First-principles data

At the hybrid DFT (HSE06) level, a Br atom occupying a S lattice site in hafnium trisulfide (space group P2<sub>1</sub>/m) (2e site (0.74, 0.25, 0.45)) (remark: further charges may be stable) shows an E(+/0) - E<sub>VBM</sub> of 1.87 eV and an E<sub>CBM</sub> - E(+/0) of 0.10 eV.